CaUGe₂O₇ [C2] / r²SCAN+U / volume magnetization μ_0M 0.14 T
CdPtF6 [R-3] / r²SCAN / average volume of cadmium atoms by Bader partitioning 14.3 Å3 / average volume of platinum atoms by Bader partitioning 12.1 Å3 / average volume of fluorine atoms by Bader partitioning 14.0 Å3
K₃CeY₃Te₈ (potassium cerium yttrium telluride) [R-3m] / r²SCAN+rVV10 / number of electrons in occupied 3p states per K atom 6.0 / barycentre of the filled part of the K 3p band referenced to the valence band edge E_v -13.63 eV / number of electrons in occupied 5d states per Ce atom 2.1 / number of electrons in occupied 4f states per Ce atom 1.1 / barycentre of the filled part of the Ce 4f band referenced to the valence band edge E_v -0.57 eV / number of electrons in occupied 4d states per Y atom 1.8
Zn3BeTe4 [I-42m] / r²SCAN+SOC / spin-orbit splitting energy Δ_0 of the valence band 0.88 eV / valence-band spin splitting 0.00 meV / magnitude of the conduction-band spin splitting 8 meV / linear spin-splitting coefficient of the conduction band 0.25 eV Å
intermetallic YbPdIn₄ [Cmcm] / r²SCAN / number of electrons in occupied 5s states per In atom 1.0 / band center ε_5s − E_F of occupied In states -5.63 eV / number of electrons in occupied 5p states per In atom 2.0 / band center ε_5p − E_F of occupied In states -3.13 eV
intermetallic Ba₄CuZn₃ [Pmm2] / r²SCAN / principal EFG component V_zz at the Cu site -2.55 ×10²¹ V/m² / (V_xx − V_yy)/V_zz at the Cu site 0.00 / magnitude of e²qQ/h at the Cu site 13.6 MHz / maximum copper nuclear quadrupole resonance (NQR) frequency 6.79 MHz
intermetallic Fe₃Ir [Fm-3m] / r²SCAN / average Bader charge of Fe 0.41 e / average Bader charge of Ir -1.24 e
Na₂PtS₂ (sodium platinum sulfide) [Cmc2₁] / r²SCAN+SOC / valence-band spin splitting 15 meV / valence-band linear Rashba/Dresselhaus spin-splitting coefficient 0.12 eV Å / magnitude of the conduction-band spin splitting 8 meV
intermetallic Ca₅Pd [Pmma] / r²SCAN / worst-axis ρ_0λ 26.5 ×10⁻¹⁶ Ω m²
RaIrF₆ (radium iridium fluoride) [R-3m] / r²SCAN / magnetic moment at the Ir site 0.51 Bohr magnetons
La2Pd3AgSb4 [P-4m2] / r²SCAN / average volume of lanthanum atoms by Bader partitioning 24.0 Å3 / average volume of palladium atoms by Bader partitioning 21.5 Å3 / average volume of silver atoms by Bader partitioning 20.3 Å3 / average volume of antimony atoms by Bader partitioning 25.4 Å3
intermetallic SrCaAu₂Zn₂ [P-3m1] / r²SCAN / unscreened Drude ħω_p 5.48 eV / lowest principal unscreened plasma frequency 3.17 eV / ħω of the lowest plasmon 4.00 eV / width of the transparency window above the plasmon 0.00 eV / plasmonic figure of merit −ε′/ε″ at 633 nm 0.74 / total solar absorptance of an opaque surface 31 %